Computed values

| crystal | symmetry | method | result |
|---|---|---|---|
| F5 O5 Te2 Ti2 | #11 | r²SCAN+U+rVV10 | hole effective mass at 11° from [10−1] 5.2 m_0; hole effective mass at 4° from [101] 6.5 m_0 |
| Fe3OF5 | P1 | r²SCAN+U | calculated VBM–CBM gap 0.91 eV |
| Rb2GaAs2 | P21/c | r²SCAN+rVV10 | m*h,b 0.86 m_0; mh* (12° from a*) 2.1 m_0; effective mass of holes at 12° to the c-axis 10 m_0 |
| Ag3 O12 P3 Tl2 | #15 | r2SCAN meta-GGA | K/μ 3.23; longitudinal wave velocity 4.25 km s⁻¹; transverse sound velocity 1.99 km s⁻¹; average speed of sound 2.24 km s⁻¹; Debye temp. 284 K; minimum lattice contribution to the thermal conductivity 0.83 W/m-K |
| As1 Ni1 V1 | #189 | r2SCAN meta-GGA | 4p orbital population per As atom (occupied states) 3.9; normalized first moment of the occupied As 4p projected density of states about EF -5.18 eV |
| Ga3 Mg2 Mn1 | #63 | r2SCAN meta-GGA | volume per atom 16.9 Å³ per atom |
| Ga3 In1 La2 Pt4 | #115 | r2SCAN meta-GGA | size of the In NMR quadrupolar coupling CQ 111 MHz; maximum indium nuclear quadrupole resonance (NQR) frequency 18.5 MHz |
| O6 Sc4 Sr1 | #63 | r2SCAN meta-GGA | free-carrier plasma energy without interband screening 2.72 eV; lowest principal unscreened plasma frequency 1.05 eV; ħω of the lowest plasmon 2.30 eV; transparency bandwidth above the plasmon resonance 2.87 eV; localized surface plasmon resonance quality factor −ε1/ε2 at 633 nm 0.59; solar energy absorption of an opaque layer 53 % |